an isolated pair of neutral Be and Cu atoms (lowest electronic state found, relative to the separate atoms) was studied in scalar-relativistic LDA (remark: not checked against measurements), where its energy relative to the separated atoms at R = 1.4 Å equals 1.082 eV, its energy relative to the separated atoms at R = 1.5 Å equals -0.243 eV, its energy relative to the separated atoms at R = 1.6 Å equals -1.112 eV and its energy relative to the separated atoms at R = 1.8 Å equals -1.963 eV.
Within scalar-relativistic MP2, the xenon–lanthanum neutral-atom pair in isolation (zero of energy at infinitely separated atoms, lowest electronic state obtained) (remark: not checked against measurements) is found to have an energy relative to the separated atoms at R = 3 Å of 0.430 eV, an energy relative to the separated atoms at R = 3.25 Å of 0.207 eV, an energy relative to the separated atoms at R = 3.5 Å of 0.126 eV and an energy relative to the separated atoms at R = 3.75 Å of 0.093 eV.
Within scalar-relativistic ωB97M-V, the nickel–tellurium neutral-atom pair in isolation (zero of energy at infinitely separated atoms, lowest electronic state obtained) (remark: not checked against measurements) is found to have an energy relative to the separated atoms at R = 2.2 Å of -2.324 eV.
Within scalar-relativistic PBE0, the xenon–thallium neutral-atom pair in isolation (zero of energy at infinitely separated atoms, lowest electronic state obtained) (remark: not checked against measurements) is found to have an energy relative to the separated atoms at R = 0.4 Å of 9223.9 eV, an energy relative to the separated atoms at R = 0.45 Å of 6482.6 eV, an energy relative to the separated atoms at R = 0.5 Å of 4716.2 eV, an energy relative to the separated atoms at R = 0.6 Å of 2651.9 eV, an energy relative to the separated atoms at R = 0.7 Å of 1547.0 eV and an energy relative to the separated atoms at R = 0.8 Å of 948.1 eV.
Within scalar-relativistic MP2, an isolated pair of neutral Nb and Pt atoms (lowest electronic state found, relative to the separate atoms) (remark: not checked against measurements; lacks spin-orbit coupling, which matters here) is found to have an energy relative to the separated atoms at R = 1.1 Å of 145.8 eV, an energy relative to the separated atoms at R = 1.2 Å of 88.45 eV, an energy relative to the separated atoms at R = 1.3 Å of 52.74 eV, an energy relative to the separated atoms at R = 1.4 Å of 30.03 eV, an energy relative to the separated atoms at R = 1.5 Å of 15.70 eV and an energy relative to the separated atoms at R = 2 Å of -4.976 eV.
Within scalar-relativistic ωB97M-V, the tellurium–rhenium neutral-atom pair in isolation (zero of energy at infinitely separated atoms, lowest electronic state obtained) (remark: not checked against measurements; lacks spin-orbit coupling, which matters here) is found to have an energy relative to the separated atoms at R = 1.8 Å of 8.091 eV, an energy relative to the separated atoms at R = 2 Å of 1.359 eV, an energy relative to the separated atoms at R = 2.2 Å of -1.142 eV and an energy relative to the separated atoms at R = 2.4 Å of -1.956 eV.
the fluorine–indium neutral-atom pair in isolation (zero of energy at infinitely separated atoms, lowest electronic state obtained) was studied in scalar-relativistic LDA (remark: not checked against measurements), where its energy relative to the separated atoms at R = 1.1 Å equals 40.17 eV, its energy relative to the separated atoms at R = 1.2 Å equals 21.74 eV, its energy relative to the separated atoms at R = 1.3 Å equals 10.08 eV, its energy relative to the separated atoms at R = 1.4 Å equals 2.870 eV, its energy relative to the separated atoms at R = 1.5 Å equals -1.493 eV and its energy relative to the separated atoms at R = 1.6 Å equals -4.060 eV.
Within scalar-relativistic r2SCAN, the manganese–copper neutral-atom pair in isolation (zero of energy at infinitely separated atoms, lowest electronic state obtained) (remark: not checked against measurements) is found to have an energy relative to the separated atoms at R = 1.2 Å of 29.40 eV, an energy relative to the separated atoms at R = 1.3 Å of 18.57 eV, an energy relative to the separated atoms at R = 1.4 Å of 11.29 eV, an energy relative to the separated atoms at R = 1.5 Å of 6.497 eV, an energy relative to the separated atoms at R = 1.6 Å of 3.418 eV and an energy relative to the separated atoms at R = 1.8 Å of 0.103 eV.